Computed values

Compound	Case	Method	Remark	Result
a-SiO<sub>2</sub> (OH coverage 4.1 nm⁻²) after O-H(surf) + Ru(PhEt)(Et-chd)(g) → O-Ru(PhEt)(Et-chd·H)(surf)	reaction Ru(PhEt)(Et-chd·H)* + H2 → Ru(Et-chd·H)(H2)* + PhEt, surface cell area 1.45 nm², p = 10 Pa	transition-state theory on r2SCAN+rVV10	not checked against measurements; a lower path may exist; from a constrained structure, not a true saddle; one patch of a glass that a learned potential made; the precursor's own reaction is doubtful; the slab has a lower form; with estimated vibrations	base-10 logarithm of the Arrhenius A factor for reaction from the adsorbed precursor state in s⁻¹ at 250 °C 11.6; log10 of the rate constant from the adsorbed state in s⁻¹ at 250 °C -7.8
bare TiN(100)	reaction [C6H13S]* + Ru(EtCp)2 → EtCp* + [C6H13S]Ru(EtCp) (Ru(EtCp)2 = bis(ethylcyclopentadienyl)ruthenium) at a full inhibitor layer of hexanethiol (bound by HexSH → C6H13S* + ½ H2; 5.6 per nm²), 1.78 nm² cell, gas at 10 Pa	transition-state theory on r2SCAN+rVV10	not checked against measurements; a surface atom is drawn up, over an unknown barrier; from a constrained structure, not a true saddle; its electronic state is in doubt; with estimated vibrations	base-10 logarithm of the Arrhenius A factor for reaction from the adsorbed precursor state in s⁻¹ at 250 °C 13.5; log10 of the rate constant from the adsorbed state in s⁻¹ at 250 °C -88.0
amorphous Si<sub>3</sub>N<sub>4</sub> film surface with NH<sub>2</sub> and NH site densities of 4.3 and 4.3 nm⁻², respectively	reaction Mo(CO)6 → MoC6O6(NH2)* (in which the surface's Si-N bond parts, with what it took from the surface in brackets) at a full inhibitor layer of butyltrihydroxysilane (bound by Si(nBu)(OH)3 + NH2* → SiC4H11O3* + NH3; 3.4 per nm²), surface cell area 1.16 nm², p = 10 Pa	transition-state theory on r2SCAN+rVV10	not checked against measurements; from a constrained structure, not a true saddle; its edge-sharing tetrahedra may be unusually reactive; one patch of a glass that a learned potential made; the slab has a lower form; with estimated vibrations	base-10 logarithm of the Arrhenius A factor for reaction from the adsorbed precursor state in s⁻¹ at 250 °C 12.2; log10 of the rate constant from the adsorbed state in s⁻¹ at 250 °C -28.5
wz-CoO(0001) with 5.7 bridging OH nm⁻², as a model of the native oxide on cobalt	reaction Ru(tmm)(CO)3 → Ru(tmm)(CO)2* + CO (Ru(tmm)(CO)3 = tricarbonyl(trimethylenemethane)ruthenium) at a full inhibitor layer of acetylacetone (enol) (bound by Hacac + OH* → C5H7O2* + H2O; 2.8 per nm²), surface cell area 1.40 nm², p = 10 Pa	transition-state theory on r2SCAN+rVV10	not checked against measurements; a higher saddle may lie on the way; with estimated vibrations	base-10 logarithm of the Arrhenius A factor for reaction from the adsorbed precursor state in s⁻¹ at 250 °C 13.0; log10 of the rate constant from the adsorbed state in s⁻¹ at 250 °C -13.6
bare Cu(111) slab	reaction Ru(EtCp)2 → Ru(EtCp)* + EtCp* (Ru(EtCp)2 = bis(ethylcyclopentadienyl)ruthenium) at a full inhibitor layer of 1-octanethiol (bound by OctSH → C8H17S* + ½ H2; 6.1 per nm²), less one molecule per cell,, surface cell area 1.48 nm², p = 10 Pa	transition-state theory on r2SCAN+rVV10	not checked against measurements; from a constrained structure, not a true saddle; the inhibitors move aside, over an unknown barrier; with estimated vibrations	base-10 logarithm of the Arrhenius A factor for reaction from the adsorbed precursor state in s⁻¹ at 250 °C 13.9; log10 of the rate constant from the adsorbed state in s⁻¹ at 250 °C -45.1
amorphous Ta2O5 with 4.7 OH per nm²	reaction O-H* + MoCl5 → O-MoCl4* + HCl at a full inhibitor layer of butanethiol (bound by BuSH + OH* → C4H9S* + H2O; 3.1 per nm²), less one molecule per cell,, 1.27 nm² cell, gas at 10 Pa	transition-state theory on r2SCAN+rVV10	not checked against measurements; from a constrained structure, not a true saddle; one patch of a glass that a learned potential made; the products lie above the transition state; the slab has a lower form; with estimated vibrations	base-10 logarithm of the Arrhenius A factor for reaction from the adsorbed precursor state in s⁻¹ at 400 °C 13.0
Cu native-oxide surrogate, Cu<sub>2</sub>O(100) with 5.6 bridging OH per square nanometer	reaction SiMe3(NMe2) → SiMe3* + NMe2* (with further changes of bonds; SiMe3(NMe2) = (dimethylamino)trimethylsilane), surface cell area 1.43 nm², p = 10 Pa	transition-state theory on r2SCAN+rVV10	this method missed its lab check on sticking probabilities; with estimated vibrations	base-10 logarithm of the Arrhenius A factor for reaction from the adsorbed precursor state in s⁻¹ at 250 °C 11.9; log10 of the rate constant from the adsorbed state in s⁻¹ at 250 °C -2.6
bare Ru(0001) slab	reaction [C6H6N]* + RuCpEt(CO)2 → [C6H6N]Ru(C5H5)Et(CO)* + CO (RuCpEt(CO)2 = dicarbonyl(cyclopentadienyl)(ethyl)ruthenium) at a full inhibitor layer of aniline (bound by aniline → C6H6N* + ½ H2; 1.9 per nm²), surface cell area 1.57 nm², p = 10 Pa	transition-state theory on r2SCAN+rVV10	not checked against measurements; with estimated vibrations	base-10 logarithm of the Arrhenius A factor for reaction from the adsorbed precursor state in s⁻¹ at 250 °C 13.1; log10 of the rate constant from the adsorbed state in s⁻¹ at 250 °C -12.1
amorphous Al<sub>2</sub>O<sub>3</sub> surface with an OH density of 7.2 nm⁻²	reaction Ru(tmm)(CO)3 → Ru(tmm)(CO)2* + CO (Ru(tmm)(CO)3 = tricarbonyl(trimethylenemethane)ruthenium) at a full inhibitor layer of bis(dimethylamino)dimethylsilane (bound by SiMe2(NMe2)2 + H* → SiC4H12N* + C2H7N; 1.8 per nm²), surface cell area 1.11 nm², p = 10 Pa	transition-state theory on r2SCAN+rVV10	not checked against measurements; from a constrained structure, not a true saddle; one patch of a glass that a learned potential made; the slab has a lower form; with estimated vibrations	base-10 logarithm of the Arrhenius A factor for reaction from the adsorbed precursor state in s⁻¹ at 250 °C 13.4; log10 of the rate constant from the adsorbed state in s⁻¹ at 250 °C -10.1
amorphous HfO<sub>2</sub> surface with an OH density of 6.7 nm⁻²	reaction [C4H7O2]* + HfCp(NMe2)3 → NMe2* + [C4H7O2]Hf(C5H5)(NMe2)2* (HfCp(NMe2)3 = (cyclopentadienyl)tris(dimethylamido)hafnium) at a full inhibitor layer of butanoic acid (bound by nPrCOOH + OH* → C4H7O2* + H2O; 5.0 per nm²), less one molecule per cell,, surface cell area 1.19 nm², p = 10 Pa	transition-state theory on r2SCAN+rVV10	not checked against measurements; from a constrained structure, not a true saddle; one patch of a glass that a learned potential made; with estimated vibrations	base-10 logarithm of the Arrhenius A factor for reaction from the adsorbed precursor state in s⁻¹ at 250 °C 10.6; log10 of the rate constant from the adsorbed state in s⁻¹ at 250 °C -28.7
bare Mo(110)	reaction benzotriazole → C6H4N3* + H* (by N-H scission), 1.12 nm² cell, gas at 10 Pa	transition-state theory on r2SCAN+rVV10	this method missed its lab check on sticking probabilities; with estimated vibrations	base-10 logarithm of the Arrhenius A factor for reaction from the adsorbed precursor state in s⁻¹ at 250 °C 13.3; log10 of the rate constant from the adsorbed state in s⁻¹ at 250 °C 4.5
bare W(110) slab	reaction Mo(NMe2)4 → Mo(NMe2)3* + NMe2* (Mo(NMe2)4 = tetrakis(dimethylamido)molybdenum) at a full inhibitor layer of acetylacetone (enol) (bound by Hacac → C5H7O2* + ½ H2; 2.7 per nm²), less one molecule per cell,, surface cell area 1.48 nm², p = 10 Pa	transition-state theory on r2SCAN+rVV10	not checked against measurements; from a constrained structure, not a true saddle; the top may be a constrained point on the way into the layer; with estimated vibrations	base-10 logarithm of the Arrhenius A factor for reaction from the adsorbed precursor state in s⁻¹ at 250 °C 9.0; log10 of the rate constant from the adsorbed state in s⁻¹ at 250 °C -1.6